Compound & Space group & Case & Functional & Calculated band gap [eV] \\
\hline
AsBa2PY2 & Imma, No. 74 & - & HSE & 0.00 \\
AsCsZn & C2/m, No. 12 & at 4 GPa & r2SCAN0 & 2.58 \\
Cu2Pt3 & P-3m1, No. 164 & - & HSE & 0.00 \\
Nb2MoZn & P4/mmm & - & HSEsol & 0.00 \\